Computed values

According to r2SCAN+rVV10, RuO4 adsorbed on bare Ru(0001) (coverage 0.99 per nm², intact) (remark: partly dissociated, with a bond stretched by over 18%; at best metastable, as a reacted form is lower in r2SCAN+rVV10) has a shortest Ru(ads)–Ru(surf) bond of 2.41 Å, a shortest bond length between an O atom of the adsorbate and an Ru atom of the surface of 2.03 Å and a largest Ru-O bond length change, adsorbed minus free molecule of 0.445 Å.